crystal; space group; system; functional; remark; result
W2Re; -; (001) surface slab, t_film ≈ 13 Å, surface ∥ parent {110}_cubic, outermost W → V; LDA; -; "nearest-neighbor distance averaged over all atoms 2.529 angstrom; separation of the outermost nuclei along the surface normal 10.42 angstrom; nearest-neighbor distance between a substituted site and the rest of the film 2.446 angstrom"
(101)-oriented theta-Al2Cu surface; -; 7.5 Å thick; PBEsol; -; "nearest-neighbor distance averaged over all atoms 2.490 angstrom; slab thickness between the outermost nuclei 6.202 angstrom; separation of the closest pair of atoms 2.433 angstrom"
(11-20)-oriented rhombohedral In2Ga2P3As surface; R3m; 4.1 Å thick; PBE; -; "nearest-neighbor distance averaged over all atoms 2.391 angstrom; slab thickness between the outermost nuclei 2.954 angstrom; separation of the closest pair of atoms 2.311 angstrom"
Ga4AlSb5; Imm2; (100) surface, 8.7 Å film; r2SCAN; -; "nearest-neighbor distance averaged over all atoms 2.646 angstrom; slab thickness between the outermost nuclei 7.143 angstrom; separation of the closest pair of atoms 2.630 angstrom"
FeNiGeSi; P21; (100) surface, 13.6 Å film; PBE; doubtful; "nearest-neighbor distance averaged over all atoms 2.355 angstrom; slab thickness between the outermost nuclei 12.24 angstrom; separation of the closest pair of atoms 2.308 angstrom"
molybdomenite (lead selenite); -; 2D form, 2-layer; rev-vdW-DF2; -; "nearest-neighbor distance averaged over all atoms 1.860 angstrom; separation of the outermost nuclei along the surface normal 7.250 angstrom; mean interlayer distance 4.231 angstrom"
ReSTe; F-43m; (001) surface, 10.0 Å film; PBEsol; -; "nearest-neighbor distance averaged over all atoms 2.449 angstrom; slab thickness between the outermost nuclei 8.114 angstrom; separation of the closest pair of atoms 2.272 angstrom"
(110)-oriented bronze-phase titanium dioxide surface; -; 3.6 Å thick; PBEsol; -; "nearest-neighbor distance averaged over all atoms 1.812 angstrom; slab thickness between the outermost nuclei 2.938 angstrom; separation of the closest pair of atoms 1.778 angstrom"
α-germanium selenide; -; 2D form, 3-layer; rev-vdW-DF2; -; "nearest-neighbor distance averaged over all atoms 2.565 angstrom; separation of the outermost nuclei along the surface normal 13.69 angstrom; mean interlayer distance 5.548 angstrom"
InGaPAs; R3m; (11-20) surface, 4.1 Å film; PBEsol; -; "nearest-neighbor distance averaged over all atoms 2.385 angstrom; slab thickness between the outermost nuclei 2.875 angstrom; separation of the closest pair of atoms 2.288 angstrom"
(010)-oriented monoclinic HfTiSi2 surface; P2_1/m; 7.3 Å thick; LDA; -; "nearest-neighbor distance averaged over all atoms 2.468 angstrom; slab thickness between the outermost nuclei 5.682 angstrom; separation of the closest pair of atoms 2.350 angstrom"
(010)-oriented orthorhombic RbRu2Ge2 surface; Fddd; 8.0 Å thick; PBE; -; "nearest-neighbor distance averaged over all atoms 2.604 angstrom; slab thickness between the outermost nuclei 6.635 angstrom; separation of the closest pair of atoms 2.383 angstrom"
SnGeSe4; P2/m; sheet, 3 layers; PBE+D3(BJ); -; "nearest-neighbor distance averaged over all atoms 2.615 angstrom; separation of the outermost nuclei along the surface normal 15.05 angstrom; mean interlayer distance 5.952 angstrom"
aluminum oxide (Al2O3); -; (100) surface slab, thickness ≈ 12 Å, In substituted for the outermost Al; PBEsol; -; "nearest-neighbor distance averaged over all atoms 1.804 angstrom; separation of the outermost nuclei along the surface normal 10.20 angstrom; nearest-neighbor distance between a substituted site and the rest of the film 2.065 angstrom"
W2B; I4/mcm; (101) surface, 7.3 Å film; PBE; -; "nearest-neighbor distance averaged over all atoms 2.292 angstrom; slab thickness between the outermost nuclei 5.606 angstrom; separation of the closest pair of atoms 2.130 angstrom"
(11-20)-oriented rhombohedral Mg2Hg2S3Se surface; R3m; 4.2 Å thick; r2SCAN; -; "nearest-neighbor distance averaged over all atoms 2.392 angstrom; slab thickness between the outermost nuclei 2.511 angstrom; separation of the closest pair of atoms 2.360 angstrom"
(100)-oriented orthorhombic GaAl2As3 surface; Imm2; 4.1 Å thick; PBE; -; "nearest-neighbor distance averaged over all atoms 2.423 angstrom; slab thickness between the outermost nuclei 2.522 angstrom; separation of the closest pair of atoms 2.419 angstrom"
Cu2NiSn; Pmmn; (100) surface, 6.4 Å film; PBEsol; -; "nearest-neighbor distance averaged over all atoms 2.558 angstrom; slab thickness between the outermost nuclei 4.696 angstrom; separation of the closest pair of atoms 2.488 angstrom"
WP2; Cmc21; (010) surface, 22.2 Å film; LDA; -; "nearest-neighbor distance averaged over all atoms 2.264 angstrom; slab thickness between the outermost nuclei 21.21 angstrom; separation of the closest pair of atoms 2.141 angstrom"
(11-20)-oriented rhombohedral In4AlAs5 surface; R3m; 4.2 Å thick; PBEsol; -; "nearest-neighbor distance averaged over all atoms 2.536 angstrom; slab thickness between the outermost nuclei 2.780 angstrom; separation of the closest pair of atoms 2.406 angstrom"
(001)-oriented 3C-silver surface; -; 10.4 Å thick; PBE; -; "nearest-neighbor distance averaged over all atoms 2.910 angstrom; slab thickness between the outermost nuclei 8.216 angstrom; separation of the closest pair of atoms 2.904 angstrom"
(11-20)-oriented trigonal InAl2As3 surface; P3m1; 4.2 Å thick; PBE; -; "nearest-neighbor distance averaged over all atoms 2.460 angstrom; slab thickness between the outermost nuclei 2.877 angstrom; separation of the closest pair of atoms 2.419 angstrom"
Zr2CN; R-3m; (11-20) surface, 4.9 Å film; PBEsol; -; "nearest-neighbor distance averaged over all atoms 2.234 angstrom; slab thickness between the outermost nuclei 3.289 angstrom; separation of the closest pair of atoms 2.215 angstrom"
(010)-oriented orthorhombic CoWP surface; Pnma; 7.5 Å thick; PBE; -; "nearest-neighbor distance averaged over all atoms 2.293 angstrom; slab thickness between the outermost nuclei 5.820 angstrom; separation of the closest pair of atoms 2.208 angstrom"
Au; Fm-3m; (001) surface, 8.2 Å film; PBEsol; -; "nearest-neighbor distance averaged over all atoms 2.860 angstrom; slab thickness between the outermost nuclei 6.044 angstrom; separation of the closest pair of atoms 2.860 angstrom"
(010)-oriented monoclinic Sb4Se3Te3 surface; C2/m; 4.1 Å thick; PBEsol; -; "nearest-neighbor distance averaged over all atoms 2.635 angstrom; slab thickness between the outermost nuclei 2.551 angstrom; separation of the closest pair of atoms 2.551 angstrom"
rhombohedral tetratin triphosphide (Sn4P3); R-3m; (10-11)-oriented surface, 3.5 Å thick; PBE; -; "nearest-neighbor distance averaged over all atoms 2.675 angstrom; slab thickness between the outermost nuclei 2.829 angstrom; separation of the closest pair of atoms 2.643 angstrom"
monoclinic CdHgCl4; C2/m; 2D form, number of layers: 1; PBE+D3(BJ); -; "nearest-neighbor distance averaged over all atoms 2.666 angstrom; separation of the outermost nuclei along the surface normal 2.954 angstrom; unit-cell parameter a 3.878 angstrom; unit-cell edge length b 6.731 angstrom"
In2Si2O7; C2/m; (110) surface, 10.4 Å film; PBEsol; -; "nearest-neighbor distance averaged over all atoms 1.724 angstrom; slab thickness between the outermost nuclei 9.512 angstrom; separation of the closest pair of atoms 1.623 angstrom"
(10-10)-oriented alpha-sodium disulfide surface; -; 11.0 Å thick; PBEsol; -; "nearest-neighbor distance averaged over all atoms 2.453 angstrom; slab thickness between the outermost nuclei 8.771 angstrom; separation of the closest pair of atoms 2.128 angstrom"
(001)-oriented tetragonal stannous fluoride surface; -; 8.2 Å thick; PBEsol; -; "nearest-neighbor distance averaged over all atoms 2.074 angstrom; slab thickness between the outermost nuclei 7.013 angstrom; separation of the closest pair of atoms 2.071 angstrom"
(10-10)-oriented hexagonal CaGa2 surface; P6_3/mmc; 7.8 Å thick; PBE; -; "nearest-neighbor distance averaged over all atoms 2.874 angstrom; slab thickness between the outermost nuclei 6.797 angstrom; separation of the closest pair of atoms 2.722 angstrom"